1. RhRu3 in P-6m2: PBEsol calculated density 12.61 g/cm³, ⟨dNN⟩ 2.621 Å, unit-cell parameter a 2.690 Å, lattice constant c 8.531 Å, ⟨dNN⟩ (Rh site, 12-fold coordination) 2.682 Å
2. W5Ge3Si7 in Fmm2, +1.5% biaxial strain in the (001) plane: MACE-MPA-0 (machine-learned potential) cell volume per atom 14.3 A^3/atom
3. NiMnCoS4 in Imma: MACE-MPA-0 (machine-learned potential) formation enthalpy -0.54 eV/atom
4. Ga3PAsSb in P3m1: PBEsol GH 37.17 GPa, Young's modulus (Voigt–Reuss–Hill average) 93.68 GPa, single-crystal elastic constant C11 117.9 GPa, single-crystal elastic constant C12 43.26 GPa, single-crystal elastic constant C13 32.18 GPa, single-crystal elastic constant C33 135.2 GPa
5. Mg2GeSiO6 in R3: PBEsol0 theoretical bandgap energy 6.96 eV
6. Al3As2Sb in Cm: PBE formation enthalpy -0.35 eV/atom
7. WTaN2 in Pmm2, at the lattice parameters of VWN2: PBE electronic density of states near the Fermi level (within about 0.2 eV) 0.339 states/eV per atom
8. NaLiS2 in P63/mmc: PET-OMat-S (machine-learned potential) cell volume per atom 19.5 A^3/atom
9. akimotoite (MgSiO3) in R-3, -1% uniaxial strain along [0001]: PBEsol lowest ω_opt(Γ) (< 0 if imaginary) 285.9 cm^-1
10. AlCuNb2 in Pmmm, +1% isotropic strain within the (001) plane: LAK electronic density of states near the Fermi level (within about 0.2 eV) 0.553 states/eV per atom, mean magnitude of the group velocity on the Fermi surface 4.114 10⁵ m/s
11. Fe13Ge3 in Pm-3m: WC electronic density of states near the Fermi level (within about 0.4 eV) 0.869 states/eV per atom, spin polarization near the Fermi level -12.38 %, largest atomic spin magnetic moment 2.482 Bohr magnetons
12. MgCuW2O8 in P2: PET-OMat-S (machine-learned potential) cell volume per atom 11.4 A^3/atom
13. GaAlSb2 in Cm, +2% biaxial strain in the (001) plane: LDA electronic density of states near the Fermi level (within about 0.2 eV) 0.408 states/eV per atom
14. ZrNbC2 in P3m1: PBEsol electronic density of states near the Fermi level (within about 0.4 eV) 0.313 states/eV per atom
15. NbZrHfN3 in I4mm, -0.8% isotropic strain within the (001) plane: PBE unit-cell parameter a 3.167 Å, lattice constant c 13.67 Å, calculated density 9.799 g/cm³, ⟨dNN⟩ 2.211 Å, shortest N nearest-neighbour distance 2.157 Å, longest N bond length in the first coordination shell 2.400 Å
16. AlSc3N4 in Pmmm: PBEsol energy relative to the I4/mmm ordering -17.99 meV atom⁻¹
17. CuIn2Sn2 in C2/c, -4.5% uniaxial strain along [010]: PBEsol cell volume per atom 22.5 A^3/atom
18. Sn2CoCaO6 in C2/c: PBE+U cell volume per atom 13.2 A^3/atom
19. ZnK2SiH8 in P3m1: optB88-vdW (remark: doubtful) harmonic mean of the directional hole effective masses 2.018 mₑ
20. Co2PdB in Pnma: MACE-MPA-0 (machine-learned potential) formation enthalpy -0.13 eV/atom
21. GeF2 in Pnma, uniaxial strain ∥ [010]: +3%: vdW-DF (remark: doubtful) harmonic mean of the directional hole effective masses 5.186 mₑ
22. Pt3PdSi4 in Pm: SevenNet-0 (machine-learned potential) (remark: without LO-TO splitting) ω_max(Γ) 333 cm^-1
23. AcH2 in Fm-3m, uniaxial strain ∥ [111]: -1.5%: PBEsol lowest ω_opt(Γ) (< 0 if imaginary) 818.5 cm^-1
24. Zn5S4Se in I-4m2, +2.4% (001) biaxial strain, out-of-plane dimension fixed: mBJ CBM effective mass 0.25 mₑ
25. Ti2SiGe in Pmmm: PBEsol unit-cell parameter a 3.624 Å, b 3.764 Å, lattice constant c 4.362 Å, calculated density 5.482 g/cm³, ⟨dNN⟩ 2.612 Å, shortest Ge nearest-neighbour distance 2.612 Å
26. AgMg2GaSe4 in Pmn21, +2.4% biaxial strain in the (010) plane: PBEsol cell volume per atom 25.9 A^3/atom
27. AlGa2N3 in Fmm2: LDA (remark: doubtful: it includes the strain energy of another functional's geometry) formation enthalpy -0.55 eV/atom
28. NbCrCSi in R3m: PBE net magnetization 0.15 μB/atom
29. ZrHf3O8 in P1, +1.5% isotropic strain within the (001) plane: r2SCAN harmonic mean of the directional hole effective masses 1.775 mₑ, mean biaxial stress (tension positive) 6.997 GPa
30. TaTi2 in P3m1: LDA cell volume per atom 16.4 A^3/atom
31. Al4PAs2Sb in Amm2: GFN1-xTB (tight binding) cell volume per atom 22.4 A^3/atom
32. GeAs2S2Te2 in Imm2: PET-MAD-S 1.6 (machine-learned potential) formation enthalpy 0.06 eV/atom